DFT results

Br6CuNi2 (space group P-1) by r2SCAN+U+rVV10 shifted to the HSE06 gap → refractive index at long wavelengths 2.15, electronic permittivity 4.61, refractive index at 589 nm 2.43, birefringence at long wavelengths 0.227, birefringence at 589 nm 0.358, onset of direct absorption at 1 per μm 2.06 eV